First-principles data

With r2SCAN, we obtain for kyawthuite (BiSbO4) a hole mass in the heaviest direction of 9.95 mₑ, a holes' distance to the next band at their edge of 0.26 eV, an electrons' least distance to the next band, among the states near their edge of 0.74 eV and a holes' least distance to the next band, among the states near their edge of 0.10 eV. With r2SCAN+rVV10, we obtain for alpha-GaGeTe a hole mass in the heaviest direction of 0.76 mₑ, a holes' distance to the next band at their edge of 0.76 eV, an electrons' least distance to the next band, among the states near their edge of 0.60 eV, a holes' least distance to the next band, among the states near their edge of 0.66 eV and a mean mass of the heavier carrier of 0.23 mₑ.